Simulation summary

* NbMnAs in P-62m, (10-10) surface, 16.7 Å film: PBEsol (remark: not the ground state; doubtful) N(E) within ~0.2 eV of EF 0.737 states/eV per atom, spin polarization near the Fermi level -10.39 %, largest atomic spin magnetic moment 2.932 Bohr magnetons
* CaLaCuGa, thin (110)-oriented layer, thickness ≈ 10 Å: HSE06 N(E) within ~0.2 eV of EF 0.348 states/eV per atom
* triclinic BaIrO5(001) surface in P-1, no. 2, 13.2 Å slab: vdW-DF-cx N(E) within ~0.2 eV of EF 0.671 states/eV per atom
* Cu8P in I4/mmm: TM N(E) within ~0.2 eV of EF 0.323 states/eV per atom